1. Ca3ScSe4 (P4/mmm): r²SCAN real part of the dielectric constant at a wavelength of 633 nm 3.1, imaginary part of the dielectric function at 633 nm 0.56
2. Ir₆ZrSc₅ (Immm): r²SCAN interband contribution to ε_2 at 3 eV 8.1, interband contribution to ε_2 at 5 eV 18
3. La2Rh3PdIn2 (P3m1): r²SCAN La-5d N(E_F) per eV per La atom 0.68, La-4f N(E_F) per eV per La atom 0.044, Rh-4d N(E_F) per eV per Rh atom 0.42, Pd-4d N(E_F) per eV per Pd atom 0.13, In-5s N(E_F) per eV per In atom 0.052, In-5p N(E_F) per eV per In atom 0.44
4. Y₆CmO₁₂ (R-3): r²SCAN M_tot 4 μB per formula unit, magnetization 0.18 T
5. NaZn2BO4 (I-42m): r²SCAN E(VB) − E(VB−1) 0.32 eV
6. Y4Ag3In2 (C2/m): r²SCAN real part of the dielectric constant at a wavelength of 633 nm -1.8, imaginary part of the dielectric function at 633 nm 18
7. V₃TiC (Pnma): r²SCAN volume-normalised absorption cross-section of a small spherical particle in water over 400–700 nm 11 μm²/μm³, volume-normalised absorption cross-section of a small spherical particle in water over 700–1350 nm 4.2 μm²/μm³
8. In₃Y₉N₂ (P-3m1): r²SCAN intraband plasma frequency 2.16 eV, square root of the mean-square Fermi velocity 2.62 ×10⁵ m/s, ρ·λ 29.9 ×10⁻¹⁶ Ω m², minimum plasma energy ħω_p 1.82 eV, highest plasma frequency ω_p in any direction 2.30 eV, electrical resistivity times electron mean free path (ρ·λ) for transport along the best axis 26.4 ×10⁻¹⁶ Ω m²
9. C₁₃H₁₄N₄O₃S (P-1): r²SCAN+rVV10 atomic volume 10 Å³ per atom
10. Rb2ZnPd2O6 (C2/m): HSE06 theoretical band gap E_g 3.0 eV
11. WSeS (P-3m1): r²SCAN+rVV10 E(VB) − E(VB−1) 0.54 eV
12. Li2TlBi3S6 (C2/m): r²SCAN shifted to the HSE06 gap + SOC theoretical optical absorption onset relative to E_g 0.24 eV, photon energy hν at the 10 per micron onset of direct absorption 1.83 eV, direct optical absorption coefficient α at λ = 589 nm 23 per μm, theoretical maximum power conversion efficiency of a 0.5 μm thick solar cell from direct absorption 8.0 %
13. La₆Ge₂SbTe₃ (C2/m): r²SCAN+rVV10 DOS at E_F 0.23 per eV per atom
14. W2NiIr (Pmm2): r²SCAN interband contribution to ε_2 at 3 eV 26, interband contribution to ε_2 at 5 eV 16
15. LiBa2Cu3Sb4 (P-4m2): r²SCAN density of states at the Fermi level with spin-orbit coupling 0.36 per eV per atom
16. InI (Cmcm): r²SCAN+rVV10 elastic constant C44 9.9 GPa, elastic constant C55 21.8 GPa, elastic constant C66 10.8 GPa